DFT results

Formula  Symmetry  Case  Theory  Result
BiZr  P2₁3  (001) surface, 11.5 Å thick film  PBEsol  vacuum work function 3.96 eV
ordered Mg₀.₄Zn₀.₆S₀.₆Te₀.₄  R3m  (112̄0) surface, 4.1 Å thick film  r²SCAN  conduction band minimum below the vacuum level 2.72 eV